Computed values

According to r2SCAN+rVV10, tetragonal YNiGa₃Ge (I4mm) has an elongation of the Wulff polyhedron of 1, a degree of flatness of the equilibrium particle shape of 1.06, a percentage of total facet area from the dominant form in the equilibrium morphology of 28 %, a surface energy weighted by Wulff facet area fractions of 1.23 J/m², an energy of formation of a 5 nm nanocrystal of -0.383 eV/atom and an equilibrium crystal shape (ECS) sphericity Ψ of 0.95.